Computed values

Task: estimate the r²SCAN+rVV10 result for the etch step (*Si)3Si(CH3) + H2O(g) + H2O(g) → (*Si)2Si(CH3)(OH) + *SiH + H2O(g) (H2O breaking the Si-Si back bond, with a second H2O as the proton's relay) on CH$_3$-passivated Si(111) with one CH$_3$ per outermost Si atom (1.15 nm² slab model) (remark: the saddle covers only a later part of the step).
Answer: transition-state imaginary frequency ν‡ (lower limit) 241 1/cm

Q: What does r²SCAN+rVV10 give for the etch step (*O)SiF3 + CF4(g) → *OCF3 + SiF4(g) (CF4 breaking the last Si-O back bond; once the site has reacted with 1 HF) on a-SiO$_2$ with F at an areal density of 4.1 × 10¹⁴ cm⁻² (reaction site: Si, initial bonds to F: 1.56, 1.57 and 1.57 Å, to O: 1.61 Å, bond broken: 1.61 Å, cell area: 1.45 nm²) (remark: one patch of a glass that a learned potential made; one site of one small amorphous model; the surface is metastable, as it has a lower form; so low a frequency is only rough)?
A: The transition-state imaginary frequency ν‡ (lower limit) is 158 1/cm.

Task: estimate the r²SCAN+rVV10 result for the etch step (*N)3Si(NH2) + HF(g) + H2O(g) → (*N)3SiF + H2O(g) + NH3(g) (HF replacing NH2, with H2O as the proton's relay) on non-crystalline Si$_3$N$_4$ with surface concentrations [NH$_2$] = 4.3 nm⁻² and [NH] = 4.3 nm⁻² (at the silicon atom originally bound to nitrogen at 1.72, 1.75, 1.77 and 1.77 Å, with the 1.72 Å bond being cleaved, 1.16 nm² slab model) (remark: one patch of a glass that a learned potential made; one site of one small amorphous model; the saddle covers only a later part of the step; the surface is metastable, as it has a lower form; so low a frequency is only rough).
Answer: transition-state imaginary frequency ν‡ (lower limit) 177 1/cm